First-principles data

Crystal; Space group; Theory; Computed band gap [eV]
Nb1 Pd1 Pt1; I4mm; WC; 0.0
Ca1 O4 Sn3; P-62c; HSE06; 2.1